| compound | system | functional | Pt 5d character of the excess-electron orbital in the fragmented anion [%] | Cl 3p character of the excess-electron orbital in the fragmented anion [%] | root-mean-square radius of the orbital occupied by the excess electron in the dissociated anion [angstrom] |
|---|---|---|---|---|---|
| gaseous PtCl2(tmeda) | name: dichloro(tetramethylethylenediamine)platinum | ωB97M-V//ωB97X-D3(BJ) | 70 | 29 | 1.7 |